Simulation summary

formula	system	functional	remark	result
bare, unpassivated NiSi(010) (space group No. 62, Pnma setting, b shortest)	surface Si atom (bonded to 4 Ni, and to N of the adsorbate; 0.2 Å above the adsorbate-free surface's top heavy atom) beside intact adsorbed N2O, surface coverage 0.89 nm⁻²	PBEsol ΔSCF on r2SCAN+rVV10 geometries	its lab check passed, but had no case like this; the thin slab distorts; the surface is metastable, as it has a lower form; at best metastable, as a reacted form is lower; a bond of the surface opens	core-level Si 2p3/2 binding energy (from the Fermi level, calibrated to one measured line) 99.80 eV; core-level Si 2p3/2 binding-energy shift (relative to the substrate's own line) 0.03 eV
clean CoSi2(111) surface with Si–Co–Si trilayer termination	surface Si atom (bonded to 3 Co and 2 Si, and to C and W of the adsorbate; 0.1 Å below the adsorbate-free surface's top heavy atom) beside intact adsorbed W(CO)6, surface coverage 0.91 nm⁻²	PBEsol ΔSCF on r2SCAN+rVV10 geometries	its lab check passed, but had no case like this; partly dissociated, with a bond stretched by over 18%; at best metastable, as a reacted form is lower	core-level Si 2p3/2 binding energy (from the Fermi level, calibrated to one measured line) 99.52 eV; core-level Si 2p3/2 binding-energy shift (relative to the substrate's own line) -0.06 eV
Si(100)-(2×1) with the dangling bond of every dimer atom saturated by one H	surface Si atom (bonded to H and 2 Si, and to F of the adsorbate; 0.1 Å above the adsorbate-free surface's top heavy atom; one of 2 alike) beside reacted XeF2 (split into Xe (with no bond to the surface) and 2 × F (on Si)), surface coverage 0.85 nm⁻²	HSE06 ΔSCF on r2SCAN+rVV10 geometries	its lab check passed, but had no case like this; other products may be lower	core-level Si 2p3/2 binding energy (from the vacuum level of the adsorbate-free surface, calibrated to one measured line) 105.27 eV; core-level Si 2p3/2 binding-energy shift (relative to the substrate's own line) 1.36 eV
α-cristobalite SiO2(101) slab with single (Q3) silanols at a coverage of 4.9 nm⁻²	Si atom (in C2H6O2Si; bonded to 2 O, and to O of the surface) of the adsorbed product of the step O-Si(nPr)(OMe)2* + H → O-Si(OMe)2* + C3H8 (earlier: Si(nPr)(OMe)3 binds at O-H and loses OMe as MeOH), surface coverage 0.61 nm⁻²	PBEsol ΔSCF on r2SCAN+rVV10 geometries	its lab check passed, but had no case like this; the product may have lower forms	core-level Si 2p3/2 binding energy (from the vacuum level of the adsorbate-free surface, calibrated to one measured line) 108.17 eV; core-level Si 2p3/2 binding-energy shift (relative to the substrate's own line) -0.23 eV
bare β-Si3N4(0001)	surface Si atom (bonded to 3 N, and to S of the adsorbate; 0.3 Å below the adsorbate-free surface's top heavy atom) beside intact adsorbed H2S, coverage 0.67 per nm²	HSE06 ΔSCF on r2SCAN+rVV10 geometries	its lab check passed, but had no case like this; the surface is metastable, as it has a lower form; at best metastable, as a reacted form is lower	core-level Si 2p3/2 binding energy (from the vacuum level of the adsorbate-free surface, calibrated to one measured line) 107.07 eV; core-level Si 2p3/2 binding-energy shift (relative to the substrate's own line) 0.26 eV
pristine C54 TiSi2(001)	surface Si atom (bonded to 2 Si and 4 Ti, and to Mo of the adsorbate; 0.1 Å below the adsorbate-free surface's top heavy atom; one of 2 alike) beside reacted MoF6 (split into F4Mo (on Si and Ti) and 2 × F (on Ti)), surface coverage 0.64 nm⁻²	PBEsol ΔSCF on r2SCAN+rVV10 geometries	its lab check passed, but had no case like this; the thin slab distorts; the surface is metastable, as it has a lower form; other products may be lower	core-level Si 2p3/2 binding energy (from the Fermi level, calibrated to one measured line) 99.30 eV; core-level Si 2p3/2 binding-energy shift (relative to the substrate's own line) 0.15 eV